Calculated properties

The reaction H* + H* → H2(g) (recombinative desorption) at neighbouring atoms of two dimers in one row (Ge-H and Ge-H) on H-covered Si(001)-2×1, with its top two layers of Ge (cell cross-section 2.36 nm² parallel to the surface) was studied in HSE06-D3(BJ)//r2SCAN+rVV10 with a ωB97M-V cluster correction (remark: not checked against measurements), where its E_rxn to fully separated products equals 1.86 eV.